formula; system; method; remark; result
amorphous SiO2 with 4.1×10¹⁴ OH/cm²; "reaction O-H* + MoO2Cl2 → O-MoO2Cl* + HCl at a full inhibitor layer of methanesulfonic acid (bound by MeSO3H + OH* → CH3SO3* + H2O; 3.4 per nm²), less one molecule per cell,, 1.45 nm² surface unit cell"; ωB97M-V//r2SCAN+rVV10; "not checked against measurements; one patch of a glass that a learned potential made; the slab has a lower form"; "saddle-point energy relative to the isolated reactants 0.19 eV; activation energy from the adsorbed state 0.93 eV; E(adsorbed products) − E(separated reactants) 0.09 eV; net reaction energy with reactants and products at infinite separation -0.15 eV"
a-Si3N4 with 4.3 NH2/nm² and 4.3 NH/nm²; "reaction Ru(PhEt)(Et-chd) → Ru(PhEt)* + Et-chd (Ru(PhEt)(Et-chd) = (1-ethyl-1,4-cyclohexadiene)(ethylbenzene)ruthenium) at a full inhibitor layer of acetic acid (bound by AcOH + NH2* → C2H3O2* + NH3; 4.3 per nm²), less one molecule per cell,, 1.16 nm² surface unit cell"; optB88-vdW//r2SCAN+rVV10; "not checked against measurements; from a constrained structure, not a true saddle; its edge-sharing tetrahedra may be unusually reactive; one patch of a glass that a learned potential made; the slab has a lower form"; "saddle-point energy relative to the isolated reactants 0.70 eV; inhibitor-induced shift in transition-state energy (inhibited minus uninhibited surface, each at its best site) -0.25 eV"
bare W(110) surface; "reaction Hf(NMe2)4 → C8H23HfN4* + H* (by C-H scission; Hf(NMe2)4 = tetrakis(dimethylamido)hafnium) at a full inhibitor layer of (diethylamino)trimethylsilane (bound by SiMe3(NEt2) → SiC7H18N* + ½ H2; 2.0 per nm²), less one molecule per cell,, 1.48 nm² surface unit cell"; r2SCAN+rVV10; "not checked against measurements; an unconfirmed saddle"; "saddle-point energy relative to the isolated reactants -1.60 eV; activation energy from the adsorbed state 0.21 eV; inhibitor-induced shift in transition-state energy (inhibited minus uninhibited surface, each at its best site) 2.02 eV"
bare Ru(0001) surface; "reaction Ru(tmm)(CO)3 → Ru(tmm)(CO)2* + CO* (Ru(tmm)(CO)3 = tricarbonyl(trimethylenemethane)ruthenium) at a full inhibitor layer of isopropanol (bound by iPrOH → C3H7O* + ½ H2; 3.8 per nm²), 1.57 nm² surface unit cell"; r2SCAN+rVV10; "not checked against measurements; from a constrained structure, not a true saddle; the inhibitors move aside, over an unknown barrier; the top may be a constrained point on the way into the layer"; "saddle-point energy relative to the isolated reactants 0.53 eV; inhibitor-induced shift in transition-state energy (inhibited minus uninhibited surface, each at its best site) 4.47 eV"